First-principles data

crystal	space group	case	method	remark	result
Cs$_2$MnBr$_6$	-	(111) slab, around 12 Å in thickness, indices relative to the ordered structure's axes, outermost Cs exchanged for Rb	DFT-r2SCAN	-	maximum local spin moment 3.261 μB
Ag$_2$Zn$_3$Ga$_2$	C2/m, No. 12	-	PET-OMat-S (machine-learned potential)	doubtful: it relaxed to a cell whose proportions differ from the given one's by over 8%	heat of formation 0.0 eV per atom